ZnGeN₂ (P4̄2c), species: H2O, start: crystal; r²SCAN; gravimetric H₂O uptake in the first step: 32.6 %